DFT results

SrCoIn5 in P4/mmm
functional: r2SCAN
cobalt 3d occupation number per atom: 7.9
DOS-weighted average of E − E_F over occupied Co 3d states: -1.54 eV
indium 5s occupation number per atom: 1.2
DOS-weighted average of E − E_F over occupied In 5s states: -5.29 eV
indium 5p occupation number per atom: 2.1
DOS-weighted average of E − E_F over occupied In 5p states: -2.77 eV

NpNi2Ge2 in I4/mmm
functional: r2SCAN
germanium 4s occupation number per atom: 1.3
DOS-weighted average of E − E_F over occupied Ge 4s states: -9.27 eV
germanium 4p occupation number per atom: 2.9
DOS-weighted average of E − E_F over occupied Ge 4p states: -3.45 eV

Sc2MoInC in P4/mmm, no. 123
functional: r2SCAN
scandium 3d occupation number per atom: 1.8
DOS-weighted average of E − E_F over occupied Sc 3d states: -2.06 eV
molybdenum 4d occupation number per atom: 5.2
DOS-weighted average of E − E_F over occupied Mo 4d states: -1.97 eV
indium 5s occupation number per atom: 1.2
DOS-weighted average of E − E_F over occupied In 5s states: -6.04 eV

Cr3Te2S2 in C2/m, no. 12
functional: r2SCAN
chromium 3d occupation number per atom: 4.8
DOS-weighted average of E − E_F over occupied Cr 3d states: -2.67 eV
tellurium 5s occupation number per atom: 1.8
DOS-weighted average of E − E_F over occupied Te 5s states: -11.77 eV
tellurium 5p occupation number per atom: 4.5
DOS-weighted average of E − E_F over occupied Te 5p states: -3.34 eV

Ca2LaPaN4 in P2/m, no. 10
functional: r2SCAN
protactinium 5f occupation number per atom: 1.6
Pa 5f-band center vs. VBM (occupied states): -1.08 eV
nitrogen 2p occupation number per atom: 4.2
N 2p-band center vs. VBM (occupied states): -1.35 eV

Na4FeAl3O8 in P1, no. 1
functional: r²SCAN+U
iron 3d occupation number per atom: 5.7
Fe 3d-band center vs. VBM (occupied states): -4.71 eV
aluminum 3p occupation number per atom: 0.7
Al 3p-band center vs. VBM (occupied states): -3.00 eV
oxygen 2p occupation number per atom: 5.3
O 2p-band center vs. VBM (occupied states): -2.00 eV

Ba2PtSn6 in P-3m1, no. 164
functional: r2SCAN
barium 5p occupation number per atom: 6.0
DOS-weighted average of E − E_F over occupied Ba 5p states: -14.15 eV
platinum 5d occupation number per atom: 9.1
DOS-weighted average of E − E_F over occupied Pt 5d states: -3.57 eV
tin 5s occupation number per atom: 1.6
DOS-weighted average of E − E_F over occupied Sn 5s states: -7.05 eV

Ag2GaGeSe4 in I-4
functional: r²SCAN+rVV10
silver 4d occupation number per atom: 9.8
DOS-weighted average of E − E_F over occupied Ag 4d states: -4.32 eV
gallium 4s occupation number per atom: 1.1
DOS-weighted average of E − E_F over occupied Ga 4s states: -8.53 eV
gallium 4p occupation number per atom: 1.7
germanium 4s occupation number per atom: 1.7

Ti3FeIr2GaAl2 in Amm2, no. 38
functional: r2SCAN
gallium 4s occupation number per atom: 1.2
DOS-weighted average of E − E_F over occupied Ga 4s states: -7.03 eV
gallium 4p occupation number per atom: 2.5
DOS-weighted average of E − E_F over occupied Ga 4p states: -3.23 eV
aluminum 3p occupation number per atom: 2.4
DOS-weighted average of E − E_F over occupied Al 3p states: -3.21 eV

Ba2Gd2Co4O11 in P2/m, no. 10
functional: r²SCAN+U
cobalt 3d occupation number per atom: 7.0
DOS-weighted average of E − E_F over occupied Co 3d states: -4.47 eV
oxygen 2p occupation number per atom: 5.1
DOS-weighted average of E − E_F over occupied O 2p states: -3.29 eV

NaWO3 in Pm-3m, no. 221
functional: r²SCAN+U
tungsten 5d occupation number per atom: 3.4
DOS-weighted average of E − E_F over occupied W 5d states: -6.09 eV
oxygen 2p occupation number per atom: 5.0
DOS-weighted average of E − E_F over occupied O 2p states: -5.86 eV

C10H12ClNO in P-1, no. 2
functional: r²SCAN+rVV10
carbon 2p occupation number per atom: 2.8
C 2p-band center vs. VBM (occupied states): -4.80 eV
hydrogen 1s occupation number per atom: 0.7
H 1s-band center vs. VBM (occupied states): -5.44 eV
oxygen 2p occupation number per atom: 4.7
O 2p-band center vs. VBM (occupied states): -3.61 eV